First-principles data

| compound | symmetry | system | functional | remark | result |
|---|---|---|---|---|---|
| amorphous In-Ga-Zn oxide (In:Ga:Zn = 1:3:2) | - | O atom (bonded to 1 In, 1 Ga and 1 Zn; 2.35 Å from the defect) at an O vacancy holding one H (charge -1; as H on metal; the missing O was bonded to 2 Ga and 1 Zn; nearest metals Ga at 1.6 Å, Zn at 1.7 Å, Ga at 1.9 Å, Ga at 2.9 Å and Zn at 3.4 Å) | HSE06 on r2SCAN geometries | such values missed their lab check; a learned potential made the glass; it may ionize in a larger cell; metals trap two of the electrons, and in HSE06 such forms are almost never as stable as charge +1 | ¹⁷O quadrupolar coupling constant C_Q 5.43 MHz |
| amorphous indium gallium oxide with an atomic In:Ga ratio of 1:5 | - | O atom (bonded to 1 In and 2 Ga; 2.78 Å from the defect) at an O vacancy (charge 0; the missing O was bonded to 3 Ga; nearest metals Ga at 1.9 Å, Ga at 2.2 Å, Ga at 2.4 Å, Ga at 2.6 Å and Ga at 3.9 Å) | r2SCAN | such values missed their lab check; a learned potential made the glass | ¹⁷O quadrupolar coupling constant C_Q 4.67 MHz; quadrupolar asymmetry parameter ηQ 0.44 |
| hydroxyl-covered anatase TiO2(001) with a terminal OH density of 4.7 × 10¹⁴ cm⁻² | - | surface Ti atom (bonded to 5 O, and to N of the adsorbate; 1.5 Å below the adsorbate-free surface's top heavy atom) beside intact adsorbed SiMe2(NMe2)2, adsorbed at an areal density of 0.78/nm² | PBEsol ΔSCF on r2SCAN+rVV10 geometries | its lab check passed, but had no case like this; the real surface's full reconstruction is left out; its calibration, in a metal, may not carry over; at best metastable, as a reacted form is lower; less sure, as electrons probably drifted into a level that the hole pulls down; less sure for a transition metal in a compound | Ti 2p3/2 binding energy (referenced to the vacuum level of the adsorbate-free surface, calibrated to one measured line) 462.89 eV |
| La-substituted wurtzite ZnO (cation-site fraction 12.5%) with compensating cation vacancies (cation-site fraction 6.25%) | - | stress-free, single Zn39La6O48 special quasirandom structure, collective polarization reversal through the hexagonal-BN-like intermediate | PBEsol | the same calculation in r2SCAN+rVV10 missed its lab check; real films switch at far lower fields | intrinsic coercive field from the maximum slope of the switching path, forward 18.7 MV/cm; intrinsic coercive field from the maximum slope of the switching path, backward 15.4 MV/cm |
| α-Ga2O3 (R-3c) with 1.04 % of the O atoms substituted by F, i.e. 6.5×10²⁰ F per cm³ | - | periodically repeated neutral dopants, lattice constants fixed at the undoped r2SCAN values, no SOC | r2SCAN | not checked against measurements | Fermi energy measured from the bottom of the conduction band for rigid filling of the undoped host bands with as many electrons 0.883 eV; rigid-band density of states at the Fermi level of the undoped host at the same electron concentration 1.3e+21 per eV per cm³ |
| α-cristobalite SiO2(101) with 4.9 single silanols per nm² | - | band of the O-H stretch of hydrogen-bonded OH bonded to Si (one mode per cell) at the reacting site after the step Hf-O-H* + Hf(NMe2)4 → Hf-O-Hf(NMe2)3* + HNMe2 (earlier: HfCl4 binds at O-H and loses Cl as HCl, then H2O replaces the grafted group's Cl with OH, releasing HCl (three times)), 1.6 nm² cell | rev-vdW-DF2 | not checked against measurements; the product may have lower forms | per-cell infrared absorption intensity for light polarized normal to the surface 1300 km/mol |
| uncovered Ru(10-10) substrate | - | recoil ejection of Ru from the surface, 11.24 eV recoil of the topmost Ru atom (8 Ru-Ru bonds to the surface) at 25° to the outward normal, random open azimuth, 0.92 nm² supercell, 0 K, one trajectory | r2SCAN molecular dynamics | - | perpendicular kinetic energy E⊥ of Ru at 128.13 fs 1.31 eV; perpendicular kinetic energy E⊥ of Ru at 162.59 fs 0.91 eV; perpendicular kinetic energy E⊥ of Ru at 201.72 fs 0.69 eV |
| Si-C bond rupture in the SiF3-C2H5 model cluster by OH⁻(aq), representing a pristine or plasma-processed low-k film | - | 3 additional explicit water molecules, 1 M etchant, associative pathway, not the lowest path found | ωB97M-V/SMD//B3LYP-D4 | this method missed its lab check | overall free-energy barrier ΔG‡ (25 °C, largest climb from the reactants or any earlier minimum) 146.7 kJ mol⁻¹ |
| gas-phase ion-pair formation e⁻ + Cr(C2Me2)(CO)4 → Cr(C2Me2)(CO)3⁻ + CO⁺ + e⁻ | - | C2Me2: 2-butyne | B2GP-PLYP-D3(BJ)//ωB97X-D3(BJ) | not checked against measurements; spin-contaminated | Eth (thermochemical, 0 K) 14.65 eV |
| step RhH(CO)4* + O* → RhH(CO)3* + CO2* on Rh(111) with a preadsorbed O coverage of 10.2 nm⁻² | - | surface cell area 1.57 nm² | rev-vdW-DF2 | this method missed its lab check on clean surfaces' barriers; the barrier may be too high, as the path starts above the reactants' lowest state; the clean surface's cell may differ in width; the clean surface's value is doubtful | transition-state energy relative to that on the clean surface, both referenced to the gas phase 3.35 eV |
| gallium phosphide (GaP) | - | v_P–H_i, charge +2, C3v symmetry, local vibrational mode: the highest of 2, mainly a stretch of Ga-H | HSE06 at r2SCAN's lattice | - | harmonic vibrational frequency (64-site supercell, single k-point) 1528 cm-1 |
| polar orthorhombic (Pca21) HfO2 with Y on 6.25% of the cation sites and Nb on 6.25% of the cation sites | - | (001) film at +2% biaxial strain, one quasi-random Hf28Y2Nb2O64 cell, uniform polarization reversal with oxygen crossing the cation planes, through Pbcm | r2SCAN+rVV10 | this method missed its lab check; real films switch at far lower fields | intrinsic coercive field from the maximum slope of the switching path, forward 16.4 MV/cm; intrinsic coercive field from the maximum slope of the switching path, backward 16.4 MV/cm |
| cadmium telluride (CdTe) | - | As_Te–H_i, defect charge of 0 | r2SCAN | such values missed their lab check, which had only other elements | average initial-state Cd 3d core-level shift (CLS, binding-energy scale) from pristine bulk for 3 atoms in the shell 2.9 Å from the defect center, lower in value of the shell's 2 environments -0.17 eV; Cd 3d BE shift vs. defect-free bulk in the initial-state approximation (single atom 2.9 Å from the defect centre, higher-valued of 2 environments at this distance) 0.37 eV; ΔEB(Te 3d) relative to the perfect crystal (initial state, mean of 3 atoms 4.4 Å from the defect centre) 0.13 eV; ΔEB(Te 3d) relative to the perfect crystal (initial state, mean of 4 atoms 4.6 Å from the defect centre) -0.03 eV; ΔEB(Te 3d) relative to the perfect crystal (initial state, mean of 3 atoms 5.0 Å from the defect centre) -0.09 eV |
| gallium antimonide (GaSb) | F-43m | (111)[-1-12] shear loading, all other σij = 0 | r2SCAN | - | shear stress (true) at 1.4% applied shear strain 0.41 GPa; shear stress (true) at 3.5% applied shear strain 1.06 GPa; shear stress (true) at 7% applied shear strain 2.19 GPa; shear stress (true) at 10.5% applied shear strain 3.33 GPa; shear stress (true) at 14% applied shear strain 4.45 GPa; shear stress (true) at 17.5% applied shear strain 5.38 GPa |
| NH3 on the (100) surface of iridium | - | - | rev-vdW-DF2 | this method missed its lab check on binding energies | ΔG_ads (harmonic approximation, 200 °C, 10 Pa) -0.25 eV; ΔG_ads (harmonic approximation, 300 °C, 10 Pa) -0.03 eV; ΔG_ads (harmonic approximation, 400 °C, 10 Pa) 0.18 eV |
| HfSiO4 | I41/amd | N on O's site, net spin 1 μB at charge +4 and 2 μB at charge +3 | HSE06 | it has rearranged away from the named sites; the same atoms are lower as another defect; one charge is never the lowest (negative U); the spin is unsure; from an extrapolated curve; such values missed their lab check | ΔE_rel at q = +4, initial geometry q = +3 4.09 eV |
| Au(111) (clean surface) | - | ordered monolayer of the carboxylic acid C7HF5O2 (R-COOH → RCOO* + ½ H2, R = pentafluorophenyl), 3.43 molecules/nm², 2 per cell | optB88-vdW on rev-vdW-DF2 geometries | not checked against measurements; noisy by about 0.05 eV; without the herringbone reconstruction | bare-surface work function Φ0 5.50 eV |
| ordered GeSe0.75S0.25 | P-1 | Pt_Ge, ordered alloy, Wyckoff position 2i with 1 S and 2 Se neighbors at an average distance of 2.53 Å | DD-RSH-CAM | - | r_min(Pt–S), charge state q = +1 2.49 Å; Pt displacement from the ideal lattice site, charge state +1 0.91 Å; r_min(Pt–S), charge state q = 0 2.40 Å; Pt displacement from the ideal lattice site, charge state 0 1.36 Å; r_min(Pt–Se), charge state q = -1 2.48 Å; Pt displacement from the ideal lattice site, charge state -1 0.94 Å |
| aluminum nitride (AlN) | - | Mg_Al–Mg_Al, net charge 0, S = 1 spin state, roughly Cs-symmetric | r2SCAN on HSE06 geometries | - | total spin population on the Al atoms -0.01 electrons; total spin population on the Mg atoms 0.05 electrons; total spin population on the N atoms 1.96 electrons |
| gallium arsenide (GaAs) | - | B_Ga–Mg_Ga, Cs-symmetric defect, net charge -1 | RPBE at r2SCAN's lattice | - | mean B–As distance over 4 neighbors of the defect B atom in a 64-site cell with one k-point 2.152 Å; mean Mg–As distance over 4 neighbors of the defect Mg atom in a 64-site cell with one k-point 2.533 Å |
| amorphous phase of Ga2O3 | - | reaction Ga-O + NH3 → Ga-NH2 + H-O of one molecule with one Ga-O bond, at one 1.79 Å bond picked for a low transition state and for a low product, with the attacked Ga bonded to 4 O, and the leaving O to 2 Ga at an angle of 103° to the bond, at the transition state | r2SCAN+rVV10 | a learned potential made the glass; other bonds change too; the attacked bond doesn't fully break | Bader charge on the attacked Ga atom 1.89 e; q_Bader(leaving O) -1.28 e; Bader charge on the N atom of the molecule -1.38 e; QTAIM charge of the transferred H atom 0.61 e |
| molybdenum nitride (MoN) | Pnma | Ir diffusion by exchange with a vacancy, on the Mo site, paired with a V_Mo, axes b < c < a | PBEsol on r2SCAN geometries | the same calculation in r2SCAN missed its lab check; the perfect host can distort, which makes this less sure | activation energy for diffusion with a frozen-in vacancy concentration 2.66 eV |
| otherwise H-covered InN(0001) | - | reaction GaCl3(g) + NH2* → NH(GaCl2)* + HCl(g) (exchange with a surface group; the two bonds swap partners) at a surface In atom, H on three top atoms in four, a neighbouring In bears H, 1.30 nm² cell | r2SCAN+rVV10 | not checked against measurements; the surface rearranged as it relaxed | adsorption energy before reaction, E(adsorbed) − E(separated) -2.31 eV |
| monoclinic HfO2 | - | In_Hf–Ti_Hf, charge -1, atom: Ti with 7 O at 1.83 to 2.40 Å, part of the defect | PBEsol ΔSCF on r2SCAN geometries | such values missed their lab check, which had only other elements | Ti 2p binding energy minus that of titanium substituting for hafnium in charge state 0 -0.30 eV |